Simulation summary

Crystal  Symmetry  Method  Mean atomic volume [Å³ per atom]
CoAu₅  P4/mmm  SevenNet-l3i5 (machine-learned potential)  17
ScZrSnC  P6̄m2  GGA-PBEsol  18
zinc-blende beryllium telluride  -  GGA-PBEsol  22
Cd₄Hg₂S₃Te₃  Cm  r2SCAN meta-GGA  30
Sc3Ir2Co  Cmmm  PET-OMat-S (machine-learned potential)  16
Ni₂CuAgInSn  Amm2  r2SCAN meta-GGA  17
CsPbIBr2  Cmc21  GGA-PBEsol  40
PtPdGe₂  Pmn2₁  GGA-PBEsol  16
Ru₄Ir₄Ni  I4/mmm  MACE-MPA-0 (machine-learned potential)  14
MgLi₂SiSe₂S₂  C2  HSE06 hybrid DFT  22
WCo2Pt  P4/mmm  MACE-MPA-0 (machine-learned potential)  13
Cd₂OSe  I4̄2d  GGA-PBEsol  21